Calculations on BaSiP2 in C2/c with r²SCAN+rVV10 yield a high-frequency edge of the phonon DOS of 512 cm-1, a highest LO phonon frequency at Γ of 512 cm-1, a ⟨ω_ph⟩ of 237 cm-1, a first-moment Debye temperature of 455 K, a max. phononic bandgap width of 49 cm-1 and a zero-point vibrational energy of 44.1 meV/atom.